Calculated properties

Formula & Symmetry & Method & Result \\
\hline
BaTa12S16 & Cm & r²SCAN & distance between the nearest tantalum and sulfur atoms 2.45 Å; distance between the nearest barium and sulfur atoms 3.13 Å \\
K2Li2PaTe4 & C2/m & r2SCAN+rVV10 & average volume per atom 32.1 Å3/atom \\
TlGeCl3 & P21/m & r2SCAN+rVV10 shifted to the HSE06 gap & zero-frequency electronic refractive index 2.05; ε_∞ 4.21; refractive index at a wavelength of 589 nm 2.13; birefringence Δn at long wavelengths 0.052; Δn at 589 nm 0.070; Abbe number (ν_d) 19 \\
Pb2SbAt & R-3m & r2SCAN+rVV10 & interband contribution to ε_2 at 3 eV 20; interband contribution to ε_2 at 5 eV 2.9 \\